First-principles data

Formula	Space group	System	Functional	Result
monoclinic La5 O12 Pt2	#12	-	DFT (r2SCAN)	crystal density 7.22 g cm⁻³; formation energy ΔE<sub>cp</sub> relative to the most competing phases -16 meV atom⁻¹; atomisation energy per atom 6.15 eV atom⁻¹
Ni4Al	I4/m	compare: mixture	RPBE	volume calculated with the RPBE functional 11.57 Å³ per atom; RPBE formation energy -0.302 eV atom⁻¹; largest magnetic moment on any atom in GGA-RPBE 0.11 Bohr magnetons
SiTeS	P-1	-	hybrid DFT (HSE06)	cell volume per atom 37.2 Å³ per atom
monoclinic Mo2 O11 Te1 Zn3	#12	-	r²SCAN+U	cell volume per atom 12.5 Å³ per atom
half-Heusler NiZnSb	-	-	DFT (r2SCAN)	modulus of rigidity (G) 43 GPa; Young's modulus of elasticity 114 GPa
ZrGeTe4	Cmc21	-	HSE06+D3	calculated min. direct gap 0.64 eV; crystal density 6.85 g cm⁻³; formation energy ΔE<sub>cp</sub> relative to the most competing phases -19 meV atom⁻¹
Ta2Cr3Si	P63/mmc	-	the Boltzmann equation for a metal (on r²SCAN's electron-phonon coupling, with PBEsol's spin-orbit correction)	electron mean free path λ at 300 K (r2SCAN, with any SOC correction) 10.3 nm; resistivity due to phonon scattering at 300 K, calculated with the r2SCAN functional and any correction for spin-orbit interaction 30.24 μΩ cm; electrical resistivity of a square nanowire 8 nm wide at 300 K (r2SCAN, with any SOC correction) 56.4 μΩ cm; r2SCAN Drude scattering time τ of electrons at 300 K, including any SOC correction 26.0 fs; r2SCAN electrical resistivity anisotropy ratio (max/min, including any SOC correction) 1.06; phonon-limited resistivity at 300 K along the most conductive direction (r2SCAN, with any spin-orbit correction) 29.18 μΩ cm
cubic Co1 Si1 Sn1	#216	-	DFT (r2SCAN)	heat of formation 0.01 eV atom⁻¹
orthorhombic ordered Cu<sub>2</sub>Te<sub>2.5</sub>S<sub>0.5</sub>	#59	-	DFT (r2SCAN)	compression modulus 60 GPa
monoclinic Nd1 O3 V1	#11	-	harmonic phonons in HSE06 (with PBEsol+U's Born charges)	HSE06 rms displacement of O along one axis at 298 K 0.077 Å; HSE06 oxygen phonon band center 411 cm-1
monoclinic Cd2 Hg2 Se5 Zn1	#5	-	HSEsol	net spin moment 0.00 μ_B/atom
rhombohedral Ga2 O7 Sb2 Sr1	#155	-	HSE06, of the electrons alone, at long wavelengths	optical anisotropy Δn 0.139; optical refractive index 1.803